Compound, Space group, Case, Method, Remark, Result
InLi₂Mg (110), Fm3̄m, 9.4-Å-thick slab, DFT-PBEsol, -, density of states N(E) averaged over approximately E_F ± 0.2 eV 0.457 states/eV per atom
AsPd₂Te (112̄0), P6̄m2, 7.9-Å-thick slab, DFT-PBEsol, -, density of states N(E) averaged over approximately E_F ± 0.2 eV 0.469 states/eV per atom
AgAl₃ (100), P4/nmm, 8.6-Å-thick slab, r2SCAN+D4, -, density of states N(E) averaged over approximately E_F ± 0.2 eV 0.360 states/eV per atom
Ta₈Ti (110), I4/mmm, 13.9-Å-thick slab, SOGGA, -, density of states N(E) averaged over approximately E_F ± 0.2 eV 1.388 states/eV per atom
BaAuGa2, Cmcm, "(001) surface, 3.6 Å film", r2SCAN+SOC, -, density of states N(E) averaged over approximately E_F ± 0.2 eV 1.055 states/eV per atom
RuCu5, C2/m, "(100) surface, 7.7 Å film", DFT-HSE06, -, density of states N(E) averaged over approximately E_F ± 0.2 eV 0.337 states/eV per atom
Pt₅Ta (010), Cmmm, 17.7-Å-thick slab, r2SCAN+SOC, -, density of states N(E) averaged over approximately E_F ± 0.2 eV 0.653 states/eV per atom
MoTa₄W₅ (110), P4/mmm, 9.0-Å-thick slab, DFT-PBEsol, -, density of states N(E) averaged over approximately E_F ± 0.2 eV 0.705 states/eV per atom
NdCuAl3, I4mm, -, DFT-HSE06, -, density of states N(E) averaged over approximately E_F ± 0.2 eV 0.219 states/eV per atom; spin polarization near the Fermi level -10.80 %; largest local magnetic moment (spin contribution) 3.048 μ_B
SiSn (001), I2₁3, "hydrogen-terminated film, 10.7 Å thick", DFT-PBEsol, -, density of states N(E) averaged over approximately E_F ± 0.2 eV 0.181 states/eV per atom; surface energy γ relative to the bulk crystal and gas-phase H₂ 0.193 J/m^2
Ir₂Ta (010), Cmmm, 18.0-Å-thick slab, SCAN+rVV10, -, density of states N(E) averaged over approximately E_F ± 0.2 eV 0.516 states/eV per atom
C₄HfW₃ (010), C2/m, 4.7-Å-thick slab, HSEsol+SOC, -, density of states N(E) averaged over approximately E_F ± 0.2 eV 0.473 states/eV per atom
IrNi4Zn5, P4/mmm, "(110) surface, 6.2 Å film", DFT-r2SCAN, doubtful, density of states N(E) averaged over approximately E_F ± 0.2 eV 0.637 states/eV per atom
Ca₂Ga₂Mg₂Sr (112̄0), R3̄m, 4.8-Å-thick slab, DFT-HSE06, -, density of states N(E) averaged over approximately E_F ± 0.2 eV 0.514 states/eV per atom
Ga₂PdRu (110), P4/mmm, 10.8-Å-thick slab, DFT (LDA), doubtful, density of states N(E) averaged over approximately E_F ± 0.2 eV 0.467 states/eV per atom
VCr3, Cmcm, "(001) surface, 4.0 Å film", DFT (LDA), -, density of states N(E) averaged over approximately E_F ± 0.2 eV 1.399 states/eV per atom
RuV₃, Fm3̄m, -, DFT-r2SCAN, -, density of states N(E) averaged over approximately E_F ± 0.2 eV 0.553 states/eV per atom; avg. Fermi velocity v_F 4.916 10⁵ m/s
FePtSc₂, -, "(110)-cut slab, approximately 11 Å thick, with Ru on the outermost Fe sites", DFT-PBEsol, doubtful, density of states N(E) averaged over approximately E_F ± 0.2 eV 0.744 states/eV per atom
InMg₃Zn₂, -, "(110)-cut slab, about 9 Å thick, orientation given in the ordered crystal's axes, with lithium in place of the outermost magnesium", DFT-r2SCAN, -, density of states N(E) averaged over approximately E_F ± 0.2 eV 0.339 states/eV per atom
HfMoSi₄ (110), P4/mmm, 9.1-Å-thick slab, mBEEF, -, density of states N(E) averaged over approximately E_F ± 0.2 eV 0.474 states/eV per atom
LaSb, -, "(110)-cut slab, approximately 15 Å thick, with Gd on the outermost La sites", DFT-HSE06, -, density of states N(E) averaged over approximately E_F ± 0.2 eV 0.324 states/eV per atom; spin polarization near the Fermi level 1.34 %; largest local magnetic moment (spin contribution) 7.393 μ_B
quaternary Heusler CoFeSnTi (110), -, 8.5-Å-thick slab, r2SCAN+rVV10, doubtful, density of states N(E) averaged over approximately E_F ± 0.2 eV 0.616 states/eV per atom; spin polarization near the Fermi level -7.00 %; largest local magnetic moment (spin contribution) 2.914 μ_B
alpha-CrO₄Sr₂, -, -, r2SCAN+rVV10, -, density of states N(E) averaged over approximately E_F ± 0.2 eV 0.416 states/eV per atom; spin polarization near the Fermi level 100 %; largest local magnetic moment (spin contribution) 1.991 μ_B
PtTa₈ (100), I4/mmm, 14.4-Å-thick slab, optB88-vdW, -, density of states N(E) averaged over approximately E_F ± 0.2 eV 0.933 states/eV per atom